Simulation summary

When AgCu15Al4 in P4/mmm is calculated with WC, the mean density of states in a window of roughly ±0.4 eV centred on EF is 0.316 states/eV per atom.
We ran r2SCAN meta-GGA on PdCoSb4 in P2_1/c and found that its mean density of states in a window of roughly ±0.4 eV centred on EF is 0.454 states/eV per atom.
When Hf5NiSb3 in P63/mcm is calculated with HSE06 hybrid DFT, the mean density of states in a window of roughly ±0.4 eV centred on EF is 0.499 states/eV per atom.
When Ag-site Cu (CuAg) (next to 12 Ag) in NiAg7 in Fm-3m (1 of 28 replaced) is calculated with GGA-PBEsol (remark: doubtful), the mean density of states in a window of roughly ±0.4 eV centred on EF is 0.373 states/eV per atom.
We ran r2SCAN meta-GGA on ordered Zn0.8Cd0.2S0.6Se0.4 in Immm and found that its mean density of states in a window of roughly ±0.4 eV centred on EF is 0.209 states/eV per atom.
We ran MS-PBEl on Zr2MoSi2 in P4/mbm and found that its mean density of states in a window of roughly ±0.4 eV centred on EF is 0.383 states/eV per atom.
We ran r2SCAN meta-GGA on a neutral Ge antisite on the Sn site (GeSn) (site 1 of 4) in ordered Sn0.25Ge0.6875Si0.0625 in P3m1 (simulation box of 48 atoms) and found that its mean density of states in a window of roughly ±0.4 eV centred on EF is 0.129 states/eV per atom.
We ran r2SCAN meta-GGA on a neutral Se vacancy (VSe) in LaYGeSe in R3m (simulation box of 28 atoms) and found that its mean density of states in a window of roughly ±0.4 eV centred on EF is 0.293 states/eV per atom.
We ran GGA-PBEsol on a neutral Zr antisite on the Al site (ZrAl) in ZrAgAl in P31m (simulation box of 27 atoms) and found that its mean density of states in a window of roughly ±0.4 eV centred on EF is 0.742 states/eV per atom.
When Ag substituting for Pd in La2Pd2In in P4/mbm (1 in 12) is calculated with HISS, the mean density of states in a window of roughly ±0.4 eV centred on EF is 0.516 states/eV per atom.
We ran r2SCAN+rVV10 on a neutral Fe vacancy (VFe) in Ba3Fe2O5Te in P4/mmm (simulation box of 33 atoms) (remark: not the ground state) and found that its mean density of states in a window of roughly ±0.4 eV centred on EF is 0.221 states/eV per atom, its spin polarization ratio near the Fermi energy is -14.38 %, its total spin moment per cell is 23.39 μB and its largest local magnetic moment (spin contribution) is 3.839 μB.
We ran r2SCAN+SOC on Cd substituting for Ga in Au3Ag3Ga in P63/m (1 in 4) and found that its mean density of states in a window of roughly ±0.4 eV centred on EF is 0.270 states/eV per atom.
We ran GGA-PBEsol on HfW3Pd4Si4 in Pm and found that its mean density of states in a window of roughly ±0.4 eV centred on EF is 0.484 states/eV per atom.
When Si2CGe in Pmc2_1 is calculated with r2SCAN meta-GGA, the mean density of states in a window of roughly ±0.4 eV centred on EF is 0.067 states/eV per atom.
We ran GGA-PBEsol on MgLa2Pd3As4 in P-4m2 and found that its mean density of states in a window of roughly ±0.4 eV centred on EF is 0.346 states/eV per atom.
When Ir3RhAl6 in P3m1 is calculated with HSE06 hybrid DFT, the mean density of states in a window of roughly ±0.4 eV centred on EF is 0.394 states/eV per atom.